Computed values

loss of one H atom from adsorbed CH$_3$CH(CH$_3$)CH$_3$ to the surface, forming CH$_3$C(CH$_3$)CH$_3$* and H*, on Al-terminated RuAl(100) / RPBE//rev-vdW-DF2 (remark: not checked against measurements) / reaction energy (each species adsorbed separately): 0.42 eV
the reaction Ru(EtCp)(dmpd)* + H* → Ru(dmpd)* + EtCpH* on Ru(10-15), EtCpH: 1-ethylcyclopentadiene, dmpd: 2,4-dimethylpentadienyl / r2SCAN+rVV10//rev-vdW-DF2 (remark: this method puts whole depositions too far uphill) / reaction energy (each species adsorbed separately): -1.52 eV
surface reaction SiCl$_3$_ads → SiCl$_2$_ads + Cl_ads on CoSi(100), Co/Si termination / rev-vdW-DF2 (remark: not checked against measurements) / reaction energy (each species adsorbed separately): 0.05 eV
a-SiO$_2$ (4.1 OH/nm²), reaction [C2H3O2]* + Hf(MeCp)2Me2 → Me* + [C2H3O2]Hf(MeCp)2Me (Hf(MeCp)2Me2 = dimethylbis(methylcyclopentadienyl)hafnium) at a full inhibitor layer of acetic acid (bound by AcOH + OH* → C2H3O2* + H2O; 3.4 per nm²), 1.45 nm² surface unit cell / optB88-vdW//r2SCAN+rVV10 (remark: not checked against measurements; one patch of a glass that a learned potential made; the slab has a lower form) / reaction energy (from the separated reactants to the adsorbed products): -1.78 eV
bond scission of adsorbed NHN that gives N$_2$* and H* on tungsten (110) / optB88-vdW//rev-vdW-DF2 (remark: not checked against measurements) / reaction energy (each species adsorbed separately): -0.29 eV
transfer of CH$_3$CH(CH$_3$)O from adsorbed Al(CH$_3$CH(CH$_3$)O)Cl to the Al-terminated γ-TiAl(110) surface to leave adsorbed AlCl / optB88-vdW//rev-vdW-DF2 (remark: this method puts whole depositions too far uphill) / reaction energy (each species adsorbed separately): 0.40 eV
clean (110) surface of RuO$_2$, reaction aniline → C6H6N* + H* (by C-H scission), 1.18 nm² surface unit cell / optB88-vdW//r2SCAN+rVV10 (remark: not checked against measurements; its electronic state is in doubt; r2SCAN+rVV10's magnetism here may be an artefact) / reaction energy (from the separated reactants to the adsorbed products): -2.36 eV
Ti(HI)NI$_2$* dissociation into TiNI$_2$* and HI* on the N/Ti-terminated TiN(100) surface / RPBE//rev-vdW-DF2 (remark: this method puts whole depositions too far uphill; a bond is so stretched that an adsorbate may be little more than its pieces) / reaction energy (each species adsorbed separately): -0.09 eV